We ran r2SCAN meta-GGA on the (11$\bar{2}$0) surface of Ge$_2$Si$_7$C (space group R3m, rhombohedral) (5.6 Å thick film) and found that its work function is 5.11 eV.
When the (010) surface of NbMo$_5$ (space group C2/m, monoclinic) (8.9 Å thick film) is calculated with BEEF-vdW, the work function is 4.70 eV.
We ran r2SCAN meta-GGA on the (10$\bar{1}$0) surface of Fe$_3$Pt (space group P6$_3$/mmc, hexagonal) (11.2 Å thick film) and found that its work function is 4.78 eV.
We ran DFT (PBEsol) on the (11$\bar{2}$0) surface of IrPd$_5$ (space group P$\bar{6}$m2, hexagonal) (8.2 Å thick film) and found that its work function is 4.96 eV.
When the (010) surface of BiMnSe3 (space group P21/m) (12.7 Å film) is calculated with HSE06 hybrid DFT, the work function is 5.08 eV.
When the (10-10) surface of V2Mo3Cr4 (space group P-3m1) (10.9 Å film) is calculated with HSE06 hybrid DFT, the work function is 4.09 eV.
We ran HSE06 hybrid DFT on the (11$\bar{2}$0) surface of Mg$_2$Ti$_4$CN (space group P$\bar{3}$m1, trigonal) (7.6 Å thick film) and found that its work function is 3.36 eV.
When F substituting for S (3-fold site) in a sheet of Sc2S3 (1 in 21) is calculated with HSE06 hybrid DFT (remark: doubtful), the work function is 4.66 eV.
When the (001) surface of MnP-type NiSi (8.3 Å thick film) is calculated with vdW-DF2, the work function is 4.96 eV. Experiment gives NiSi (Pnma) a work function of 4.82 eV.
We ran DFT (PBEsol) on the (010) surface of Cr5Fe3 (space group Cmmm) (7.9 Å film) (remark: doubtful: the cells may be in different spin or electronic states, so their differences needn't come from the stated change) and found that its work function is 4.94 eV.
When the (0001) surface of Rh$_7$Co$_2$ (space group P$\bar{3}$1m, trigonal) (12.8 Å thick film) is calculated with DFT (PBEsol) (remark: not the ground state), the work function is 5.21 eV.
We ran HSE06 hybrid DFT on the (100) surface of Fe5Ga (space group C2/m) (10.3 Å film) and found that its work function is 3.76 eV.
When the (110) surface of Ta$_3$Ru$_2$Al (space group P4/mmm, tetragonal) (4.2 Å thick film) is calculated with vdW-DF-C09, the work function is 4.01 eV.
When a film, in (010) orientation, of Co$_2$Ni$_3$As$_2$ (thickness ≈ 11 Å, indices referred to the ordered cell, Ru substituted for the outermost Co) is calculated with DFT (PBEsol), the work function is 4.56 eV.
When the (11$\bar{2}$0) surface of AuIn$_4$Sb (space group R$\bar{3}$m, rhombohedral) (4.6 Å thick film) is calculated with HSE06 hybrid DFT (remark: doubtful), the work function is 4.21 eV.
We ran DFT (PBEsol) on the (001) surface of YRuO$_3$ (space group Pnma, orthorhombic) (7.7 Å thick film) (remark: doubtful: the cells may be in different spin or electronic states, so their differences needn't come from the stated change) and found that its work function is 4.29 eV.